Relaxed structures from a DFT study of Sn on C's site at the Lomer edge dislocation in C (Fd-3m)

They can include metastable forms and reference structures, such as a clean host or a free molecule. Learned potentials proposed many of the starting structures, and made any amorphous part.

The defect in the dipole's cell (C559Sn, charge +1, net moment 1 μB), relaxed in r2SCAN:
560
Lattice="12.608 -12.6352 -1.2587 12.6073 12.6352 1.2585 0 0 10.0687" pbc="T T T"
C 12.621 -11.265 0.002
C 13.988 -10.377 0
C 11.485 -10.321 0.006
C 12.911 -7.663 0
C 15.445 -7.691 -0.001
C 7.975 -7.567 0
C 10.437 -7.628 0
C 11.687 -6.756 0
C 14.189 -6.769 0
C 16.748 -6.791 0.001
C 6.722 -6.735 0
C 9.223 -6.74 0
C 5.482 -4.233 0
C 7.961 -4.233 -0.001
C 10.393 -4.133 0
C 12.855 -4.07 0
C 15.398 -4.032 0.001
C 18.008 -4.016 0.025
C 20.651 -4.017 0.027
C 6.722 -3.435 0
C 4.313 -3.306 0
C 9.131 -3.306 0
C 11.548 -3.189 0
C 14.043 -3.144 0
C 16.617 -3.077 0.003
C 22.042 -3.076 0.004
C 5.924 -0.851 0
C 7.519 -0.851 0
C 1.001 -0.467 0.001
C 3.504 -0.545 0
C 9.939 -0.545 0
C 12.442 -0.467 0
C 14.953 -0.406 0.005
C 23.705 -0.406 0.005
C 17.458 -0.227 0.019
C 21.201 -0.227 0.019
C 19.33 -3.203 0.174
C 12.48 -12.154 1.259
C 14.07 -9.483 1.258
C 11.57 -9.433 1.26
C 12.872 -8.558 1.259
C 15.413 -8.603 1.258
C 10.403 -8.498 1.259
C 6.722 -5.901 1.258
C 9.222 -5.894 1.258
C 11.684 -5.874 1.258
C 14.185 -5.862 1.258
C 16.741 -5.869 1.266
C 19.33 -5.868 1.264
C 5.47 -5.067 1.258
C 7.974 -5.068 1.258
C 10.433 -5.003 1.258
C 12.902 -4.966 1.258
C 15.436 -4.948 1.26
C 18.011 -4.942 1.276
C 6.722 -2.627 1.258
C 4.38 -2.44 1.258
C 9.064 -2.44 1.258
C 11.456 -2.297 1.258
C 13.957 -2.249 1.26
C 16.545 -2.178 1.262
C 22.114 -2.178 1.262
C 19.329 -2.121 1.281
C 5.638 -1.677 1.258
C 7.806 -1.677 1.258
C 3.321 -1.434 1.258
C 10.122 -1.433 1.258
C 12.588 -1.356 1.259
C 15.106 -1.299 1.261
C 23.553 -1.298 1.261
C 17.689 -1.163 1.256
C 20.971 -1.162 1.256
C 5.171 1.187 1.258
C 8.272 1.187 1.258
C 2.541 1.312 1.258
C 10.902 1.312 1.259
C 13.43 1.37 1.26
C 15.89 1.461 1.268
C 22.769 1.461 1.268
C 18.239 1.68 1.259
C 20.42 1.68 1.259
C 6.722 2.069 1.258
C 3.978 2.183 1.258
C 9.465 2.183 1.258
C 12.064 2.258 1.259
C 14.566 2.314 1.264
C 16.974 2.446 1.26
C 21.685 2.446 1.26
C 19.329 2.627 1.258
C 5.425 4.897 1.259
C 8.018 4.897 1.259
C 10.606 4.944 1.258
C 13.14 4.972 1.259
C 15.613 5.007 1.259
C 18.076 5.068 1.259
C 6.722 5.832 1.26
C 9.303 5.845 1.26
C 11.862 5.866 1.258
C 14.364 5.879 1.258
C 16.828 5.895 1.258
C 15.657 8.502 1.258
C 10.652 8.603 1.26
C 13.196 8.565 1.259
C 14.503 9.446 1.258
C 12.008 9.491 1.259
C 12.618 -11.267 2.516
C 13.986 -10.378 2.516
C 11.481 -10.326 2.516
C 12.911 -7.662 2.517
C 15.443 -7.693 2.518
C 7.975 -7.567 2.517
C 10.437 -7.629 2.517
C 11.686 -6.756 2.517
C 14.188 -6.77 2.517
C 16.744 -6.794 2.52
C 6.722 -6.735 2.517
C 9.223 -6.74 2.517
C 5.482 -4.233 2.517
C 7.961 -4.233 2.517
C 10.395 -4.133 2.517
C 12.858 -4.07 2.517
C 15.401 -4.034 2.517
C 18.004 -3.98 2.522
C 20.655 -3.981 2.522
C 6.722 -3.435 2.517
C 4.312 -3.306 2.517
C 9.132 -3.305 2.517
C 11.551 -3.19 2.517
C 14.052 -3.146 2.517
C 16.632 -3.088 2.519
C 22.027 -3.088 2.519
C 19.329 -3.007 2.545
C 5.923 -0.85 2.517
C 7.52 -0.85 2.517
C 0.993 -0.469 2.517
C 3.501 -0.546 2.517
C 9.942 -0.546 2.517
C 12.45 -0.469 2.517
C 14.978 -0.415 2.519
C 23.681 -0.415 2.519
C 17.582 -0.303 2.519
C 21.077 -0.303 2.519
C 5.002 0.309 2.517
C 8.441 0.309 2.517
C 2.4 0.427 2.517
C 11.044 0.427 2.517
C 13.571 0.481 2.518
C 16.076 0.563 2.521
C 22.583 0.563 2.521
C 18.524 0.845 2.514
C 20.135 0.845 2.514
C 6.721 2.993 2.517
C 4.043 3.086 2.517
C 9.4 3.086 2.517
C 11.981 3.152 2.517
C 14.481 3.202 2.519
C 16.913 3.309 2.518
C 21.745 3.31 2.518
C 19.329 3.434 2.517
C 5.409 3.965 2.518
C 8.035 3.964 2.518
C 10.638 4.032 2.517
C 13.179 4.078 2.518
C 15.648 4.138 2.518
C 18.088 4.233 2.517
C 20.571 4.233 2.517
C 16.829 6.741 2.517
C 9.31 6.766 2.525
C 11.866 6.773 2.517
C 14.367 6.761 2.517
C 15.618 7.633 2.517
C 8.041 7.693 2.535
C 10.615 7.687 2.519
C 13.149 7.669 2.517
C 14.594 10.338 2.517
C 12.094 10.386 2.519
C 13.462 11.279 2.518
C 12.48 -12.154 3.773
C 14.069 -9.484 3.774
C 11.569 -9.433 3.772
C 12.872 -8.558 3.774
C 15.411 -8.605 3.775
C 10.403 -8.498 3.774
C 6.722 -5.901 3.775
C 9.222 -5.894 3.775
C 11.684 -5.874 3.775
C 14.186 -5.863 3.775
C 16.744 -5.861 3.775
C 19.329 -5.854 3.775
C 5.469 -5.068 3.775
C 7.975 -5.067 3.775
C 10.433 -5.003 3.775
C 12.903 -4.966 3.775
C 15.437 -4.947 3.775
C 18.025 -4.914 3.775
C 6.722 -2.627 3.775
C 4.379 -2.44 3.775
C 9.065 -2.44 3.775
C 11.46 -2.297 3.775
C 13.966 -2.251 3.775
C 16.567 -2.183 3.775
C 22.092 -2.183 3.775
C 19.33 -2.072 3.775
C 5.637 -1.677 3.775
C 7.806 -1.677 3.775
C 3.319 -1.434 3.775
C 10.124 -1.434 3.775
C 12.593 -1.357 3.775
C 15.122 -1.302 3.775
C 23.537 -1.302 3.775
C 17.753 -1.185 3.775
C 20.906 -1.185 3.775
C 5.17 1.186 3.775
C 8.273 1.186 3.775
C 2.54 1.311 3.775
C 10.904 1.311 3.775
C 13.434 1.368 3.775
C 15.905 1.446 3.775
C 22.753 1.446 3.775
C 18.24 1.674 3.775
C 20.418 1.674 3.775
C 6.722 2.069 3.775
C 3.977 2.182 3.775
C 9.466 2.182 3.775
C 12.065 2.257 3.775
C 14.571 2.309 3.775
C 16.979 2.441 3.775
C 21.68 2.441 3.775
C 19.329 2.623 3.775
C 5.425 4.896 3.777
C 8.018 4.896 3.777
C 10.608 4.942 3.777
C 13.14 4.973 3.775
C 15.614 5.007 3.775
C 18.076 5.068 3.775
C 6.721 5.834 3.779
C 9.307 5.842 3.779
C 11.863 5.865 3.776
C 14.365 5.879 3.775
C 16.829 5.895 3.775
C 15.656 8.502 3.775
C 10.65 8.601 3.776
C 13.192 8.565 3.776
C 14.5 9.445 3.775
C 11.999 9.489 3.776
C 12.621 -11.265 5.031
C 13.987 -10.378 5.033
C 11.485 -10.322 5.027
C 12.91 -7.663 5.033
C 15.443 -7.693 5.031
C 7.975 -7.567 5.033
C 10.437 -7.629 5.033
C 11.686 -6.757 5.033
C 14.188 -6.771 5.033
C 16.744 -6.794 5.03
C 6.722 -6.735 5.033
C 9.223 -6.74 5.033
C 5.482 -4.233 5.034
C 7.961 -4.233 5.034
C 10.394 -4.133 5.033
C 12.858 -4.07 5.033
C 15.401 -4.034 5.032
C 18.004 -3.981 5.028
C 20.655 -3.981 5.028
C 6.722 -3.435 5.034
C 4.312 -3.306 5.034
C 9.132 -3.305 5.034
C 11.551 -3.19 5.033
C 14.052 -3.146 5.033
C 16.632 -3.088 5.031
C 22.027 -3.088 5.031
C 19.33 -3.006 5.006
C 5.923 -0.85 5.034
C 7.52 -0.851 5.034
C 0.993 -0.469 5.033
C 3.501 -0.546 5.034
C 9.942 -0.546 5.033
C 12.45 -0.469 5.033
C 14.978 -0.415 5.031
C 23.681 -0.415 5.031
C 17.582 -0.303 5.031
C 21.077 -0.303 5.031
C 5.002 0.309 5.034
C 8.441 0.309 5.034
C 2.399 0.427 5.033
C 11.044 0.427 5.033
C 13.571 0.482 5.032
C 16.076 0.563 5.029
C 22.582 0.562 5.029
C 18.523 0.845 5.036
C 20.135 0.845 5.036
C 6.721 2.992 5.034
C 4.042 3.085 5.034
C 9.401 3.085 5.034
C 11.982 3.151 5.033
C 14.482 3.202 5.031
C 16.913 3.309 5.032
C 21.745 3.309 5.032
C 19.329 3.434 5.033
C 5.408 3.963 5.034
C 8.035 3.963 5.034
C 10.64 4.03 5.033
C 13.18 4.077 5.032
C 15.648 4.137 5.033
C 18.088 4.232 5.033
C 20.571 4.232 5.033
C 16.829 6.741 5.034
C 9.306 6.774 5.034
C 11.865 6.772 5.034
C 14.367 6.761 5.034
C 15.618 7.633 5.034
C 8.026 7.721 5.034
C 10.614 7.688 5.034
C 13.148 7.669 5.034
C 14.591 10.338 5.034
C 12.085 10.384 5.034
C 13.457 11.278 5.034
C 12.487 -12.153 6.29
C 14.07 -9.483 6.292
C 11.57 -9.433 6.291
C 12.872 -8.558 6.292
C 15.412 -8.603 6.292
C 10.404 -8.497 6.292
C 6.722 -5.901 6.292
C 9.222 -5.894 6.292
C 11.684 -5.875 6.292
C 14.185 -5.863 6.291
C 16.741 -5.87 6.283
C 19.329 -5.868 6.285
C 5.47 -5.068 6.292
C 7.974 -5.068 6.292
C 10.432 -5.003 6.292
C 12.902 -4.966 6.292
C 15.436 -4.948 6.29
C 18.01 -4.942 6.274
C 6.722 -2.627 6.292
C 4.38 -2.44 6.292
C 9.064 -2.44 6.292
C 11.456 -2.297 6.291
C 13.957 -2.25 6.29
C 16.545 -2.178 6.288
C 22.114 -2.178 6.288
C 19.332 -2.12 6.268
C 5.637 -1.677 6.292
C 7.806 -1.677 6.292
C 3.321 -1.434 6.292
C 10.122 -1.433 6.292
C 12.588 -1.356 6.291
C 15.106 -1.298 6.289
C 23.552 -1.299 6.289
C 17.688 -1.162 6.293
C 20.969 -1.164 6.294
C 5.171 1.186 6.292
C 8.273 1.186 6.292
C 2.541 1.312 6.292
C 10.902 1.311 6.292
C 13.43 1.37 6.29
C 15.89 1.461 6.282
C 22.769 1.461 6.282
C 18.239 1.68 6.291
C 20.42 1.68 6.291
C 6.721 2.068 6.292
C 3.977 2.182 6.292
C 9.466 2.182 6.292
C 12.064 2.258 6.291
C 14.566 2.314 6.286
C 16.974 2.446 6.29
C 21.684 2.446 6.29
C 19.329 2.627 6.292
C 5.424 4.896 6.29
C 8.018 4.896 6.29
C 10.608 4.942 6.29
C 13.141 4.972 6.292
C 15.614 5.006 6.292
C 18.076 5.068 6.292
C 6.721 5.834 6.289
C 9.307 5.841 6.288
C 11.863 5.864 6.292
C 14.365 5.879 6.292
C 16.828 5.895 6.292
C 15.656 8.502 6.292
C 10.65 8.601 6.291
C 13.192 8.565 6.292
C 14.5 9.445 6.292
C 11.999 9.489 6.292
C 19.33 -3.203 7.378
C 16.748 -6.791 7.549
C 12.855 -4.07 7.55
C 15.398 -4.033 7.549
C 18.008 -4.017 7.522
C 20.652 -4.017 7.524
C 14.043 -3.144 7.55
C 16.617 -3.076 7.546
C 22.042 -3.077 7.546
C 1.001 -0.467 7.55
C 12.442 -0.467 7.55
C 14.953 -0.406 7.545
C 23.705 -0.406 7.545
C 17.458 -0.227 7.531
C 21.2 -0.228 7.531
C 13.565 0.482 7.549
C 16.048 0.587 7.529
C 22.611 0.587 7.529
C 14.482 3.202 7.549
C 16.911 3.311 7.55
C 21.747 3.312 7.549
C 9.31 6.765 7.542
C 8.04 7.693 7.533
C 10.615 7.687 7.549
C 12.094 10.386 7.549
C 13.462 11.279 7.55
C 12.622 -11.265 7.551
C 13.988 -10.377 7.551
C 11.485 -10.322 7.551
C 12.911 -7.663 7.551
C 15.445 -7.691 7.55
C 7.976 -7.567 7.551
C 10.438 -7.628 7.551
C 11.687 -6.756 7.551
C 14.189 -6.77 7.551
C 6.722 -6.735 7.551
C 9.223 -6.74 7.551
C 5.482 -4.233 7.551
C 7.961 -4.233 7.551
C 10.393 -4.133 7.55
C 6.722 -3.435 7.551
C 4.313 -3.306 7.551
C 9.131 -3.306 7.551
C 11.548 -3.189 7.55
C 5.924 -0.851 7.551
C 7.519 -0.851 7.551
C 3.504 -0.545 7.551
C 9.939 -0.545 7.551
C 5.002 0.309 7.551
C 8.441 0.309 7.551
C 2.402 0.427 7.55
C 11.041 0.427 7.55
C 18.492 0.855 7.551
C 20.166 0.855 7.551
C 6.721 2.993 7.55
C 4.043 3.086 7.55
C 9.4 3.086 7.55
C 11.981 3.152 7.551
C 19.329 3.436 7.55
C 5.408 3.964 7.55
C 8.034 3.964 7.55
C 10.638 4.032 7.55
C 13.179 4.077 7.55
C 15.647 4.138 7.55
C 18.087 4.234 7.55
C 20.571 4.234 7.55
C 16.829 6.741 7.551
C 11.866 6.772 7.55
C 14.367 6.76 7.55
C 15.618 7.632 7.551
C 13.149 7.669 7.55
C 14.594 10.339 7.55
C 12.487 -12.153 8.812
C 14.07 -9.483 8.81
C 11.57 -9.433 8.811
C 12.872 -8.558 8.81
C 15.413 -8.603 8.809
C 10.404 -8.497 8.81
C 6.722 -5.901 8.81
C 9.222 -5.894 8.809
C 11.684 -5.874 8.809
C 14.187 -5.861 8.809
C 16.748 -5.861 8.809
C 19.33 -5.866 8.809
C 5.47 -5.068 8.81
C 7.974 -5.068 8.81
C 10.433 -5.003 8.81
C 12.903 -4.966 8.809
C 15.44 -4.945 8.809
C 18.031 -4.932 8.809
C 6.721 -2.627 8.809
C 4.381 -2.44 8.81
C 9.062 -2.44 8.809
C 11.45 -2.296 8.809
C 13.932 -2.246 8.809
C 16.468 -2.152 8.809
C 22.191 -2.153 8.81
Sn 19.329 -1.769 8.809
C 5.638 -1.677 8.81
C 7.805 -1.677 8.81
C 3.324 -1.434 8.81
C 10.119 -1.434 8.809
C 12.578 -1.356 8.809
C 15.071 -1.301 8.809
C 23.587 -1.302 8.809
C 17.466 -1.031 8.809
C 21.193 -1.031 8.81
C 5.171 1.187 8.809
C 8.272 1.187 8.809
C 2.542 1.312 8.809
C 10.901 1.312 8.809
C 13.429 1.371 8.81
C 15.89 1.462 8.81
C 22.769 1.462 8.809
C 18.237 1.684 8.809
C 20.421 1.684 8.809
C 6.721 2.069 8.809
C 3.978 2.183 8.809
C 9.465 2.182 8.809
C 12.063 2.258 8.81
C 14.566 2.313 8.81
C 16.972 2.449 8.81
C 21.686 2.449 8.809
C 19.329 2.628 8.809
C 5.425 4.896 8.808
C 8.018 4.896 8.808
C 10.606 4.944 8.809
C 13.14 4.972 8.81
C 15.613 5.007 8.81
C 18.075 5.068 8.809
C 6.721 5.832 8.807
C 9.303 5.844 8.808
C 11.862 5.865 8.809
C 14.364 5.879 8.809
C 16.828 5.895 8.809
C 15.657 8.502 8.809
C 10.653 8.602 8.808
C 13.196 8.565 8.808
C 14.503 9.446 8.809
C 12.008 9.491 8.809
C 5.002 0.309 10.068
C 8.441 0.309 10.068
C 2.402 0.427 10.069
C 11.041 0.427 10.069
C 13.564 0.482 10.07
C 16.048 0.587 10.09
C 22.611 0.587 10.09
C 18.493 0.855 10.068
C 20.166 0.855 10.068
C 6.721 2.993 10.068
C 4.043 3.087 10.068
C 9.4 3.087 10.068
C 11.981 3.153 10.069
C 14.481 3.202 10.07
C 16.911 3.312 10.069
C 21.747 3.312 10.069
C 19.329 3.436 10.069
C 5.409 3.965 10.068
C 8.034 3.964 10.068
C 10.638 4.032 10.068
C 13.179 4.077 10.069
C 15.647 4.139 10.069
C 18.087 4.234 10.069
C 20.571 4.234 10.068
C 16.829 6.741 10.068
C 9.303 6.774 10.068
C 11.864 6.774 10.068
C 14.367 6.761 10.068
C 15.618 7.633 10.068
C 8.021 7.703 10.068
C 10.612 7.69 10.068
C 13.148 7.669 10.068
C 14.601 10.339 10.068
C 12.119 10.389 10.068
C 13.472 11.279 10.068
